## a free-standing (011) film of 8 cation layers cut from polar orthorhombic (Pca21) HfO2, polar axis c, in-plane lattice relaxed, with areas as cut, with 1 × (OH⁻ added on the positive face and H⁺ added on the negative face) per 37 Å² cell
HSE06 on r2SCAN+rVV10 geometries results
remark: not checked against measurements; sensitive to the arrangement of H
ΔE_vac (P+ surface minus P− surface): 1.18 eV

## vacuum-separated ZrO₂ (001) slab containing 6 cation planes and constructed from the non-centrosymmetric orthorhombic structure (space group Pca2_1), bulk P ∥ c, 1 HF/face taken up in a 27 Å² cell, P+ and P− faces as cut
r2SCAN+rVV10 results
remark: not checked against measurements; the film left that phase as it relaxed, and what it became depends on the search; sensitive to the arrangement of H
ΔE_vac (P+ surface minus P− surface): -0.20 eV

## a free-standing (111) film of 4 cation layers cut from polar orthorhombic (Pca21) Hf0.5Zr0.5O2, polar axis c, Hf and Zr in alternate planes, with 4 H2O taken up on each face and 1 × (H⁺ taken off on the positive face and H⁺ added on the negative face) per 45 Å² cell
r2SCAN+rVV10 results
remark: not checked against measurements; some molecules are loosely bound and turn easily; sensitive to the arrangement of H
ΔE_vac (P+ surface minus P− surface): 0.61 eV
change in ionization potential relative to the bare film (from the bulk VBM, averaged over both surfaces): -1.68 eV

## free-standing wz-AlN(0001) (bulk space group P6_3mc, thickness of 6 cation layers), 2×2 slab, F⁻ on the positive side and H⁺ on the negative side, each at a coverage of 4 per 33 Å²
PBEsol on r2SCAN+rVV10 geometries results
remark: not checked against measurements; unsure, as the film's gap is nearly or fully closed in r2SCAN+rVV10; sensitive to the arrangement of H
ΔE_vac (P+ surface minus P− surface): 5.05 eV

## free-standing wz-ZnO(0001) (bulk space group P6_3mc, thickness of 3 cation layers), 2×2 slab, F⁻ on the positive side and H⁺ on the negative side, each at a coverage of 2 per 36 Å²
r2SCAN+rVV10 results
remark: not checked against measurements; sensitive to the arrangement of H
ΔE_vac (P+ surface minus P− surface): 1.77 eV